Simulation summary

| Compound | Space group | Case | Method | Result |
|---|---|---|---|---|
| Lu2SnGeO7 | Imma, #74 | - | HSE03 | median optical excitation energy 10.87 eV |
| SnGe2C4Si | I-4, #82 | - | TASK | median optical excitation energy 7.375 eV |
| YCuMoWO8 | P1, #1 | - | GW (G0W0@r2SCAN) | median optical excitation energy 6.412 eV |
| WSSe | Pnnm | - | r2SCAN+D3(BJ) | median optical excitation energy 4.520 eV |
| CdHgMg3Se5 | Cm | - | r2SCAN50 | median optical excitation energy 8.726 eV |
| Na6S2O9 | I4/mmm | Se substituting for O (6-fold site), 1 in 18 | DFT-r2SCAN | median optical excitation energy 11.15 eV |
| MgGa2GeN4 | Pmm2, #25 | - | DFT-HSE06 | median optical excitation energy 9.178 eV |
| CdGeAsP | I212121, #24 | - | DFT-r2SCAN | median optical excitation energy 3.629 eV; E_mix (ref. CdGeP2 and CdGeAs2, both I-42d) 6.015 meV atom⁻¹ |
| BaTeS3 | Pnma, #62 | - | mBEEF | median optical excitation energy 4.820 eV |
| BaSiS3 | C2/m, #12 | - | HSE12+SOC | median optical excitation energy 8.224 eV |
| Ba3AsPS8 | P3m1 | - | DFT (LDA) | median optical excitation energy 5.719 eV |
| sinoite (disilicon dinitride oxide) | - | - | LAK | median optical excitation energy 12.08 eV |
| ZnAg2SiS4 | Fmm2, #42 | - | mBJ | median optical excitation energy 7.314 eV |
| Si2AsNO | P21, #4 | - | DFT-HSE06 | median optical excitation energy 7.023 eV |
| CaAgAuSiS4 | C2, #5 | - | DFT (LDA) | median optical excitation energy 5.021 eV |
| Ga2AlIn3N6 | P1, #1 | - | GW (G0W0@HSE06) | median optical excitation energy 7.819 eV |
| Zn2SnS4 | P-42m, #111 | - | HSEsol | median optical excitation energy 7.001 eV |
| Na2Te2AsPO10 | P1, #1 | - | r2SCAN-L | median optical excitation energy 7.909 eV |
| beta-beryllium monoxide | - | - | DFT (LDA) | median optical excitation energy 13.81 eV |
| Sr4SnO6 | R-3c, #167 | - | DFT-r2SCAN | median optical excitation energy 9.229 eV |
| InSb2O4Cl | P4/mmm, #123 | - | HSE12 | median optical excitation energy 7.394 eV |
| potassium sulfhydrate | Pmc21, #26 | - | G0W0+BSE | median optical excitation energy 8.793 eV |
| CaMg2Al2N4 | Cm, #8 | - | MS2 | median optical excitation energy 7.141 eV |
| LiTiIrSn | F-43m | - | r2SCANh | median optical excitation energy 4.215 eV |
| Li4CdN2 | C2/m, #12 | - | DD-r2SCANH | median optical excitation energy 5.081 eV |
| Cs2CdTiO4 | I-4, #82 | - | r2SCAN50+SOC | median optical excitation energy 13.22 eV |
| M'-type yttrium orthotantalate | - | - | mBJ | median optical excitation energy 9.998 eV |
| pyrochlore lutetium digermanate | - | - | DFT-PBEsol | median optical excitation energy 9.274 eV |
| Ca4H3F5 | P-43m, #215 | - | HSE06+BSE | median optical excitation energy 8.074 eV |
| In2Ga3BAs6 | Pm, #6 | - | SCAN+rVV10 | median optical excitation energy 3.823 eV |
| silver gallium disulfide | I4/mcm, #140 | - | DFT-r2SCAN | median optical excitation energy 5.704 eV |
| Se8TeO3 | C2, #5 | - | M06-2X | median optical excitation energy 6.493 eV |